{"formula": "amorphous Hf2Si2O5N2", "case": "reaction Hf-O + NH3 → Hf-NH2 + H-O of one molecule with one Hf-O bond, at one 1.89 Å bond picked as typical, with the attacked Hf bonded to 3 O and 2 N, and the leaving O to 1 Si and 1 Hf at an angle of 157° to the bond, with the molecule beside it, before it reacts", "xc": "r²SCAN+rVV10", "remark": "a learned potential made the glass", "Bader charge of the attacked Hf [e]": 2.55, "Bader charge of the leaving O [e]": -1.45, "Bader charge of the molecule's N [e]": -1.24, "Bader charge of the transferred H [e]": 0.44}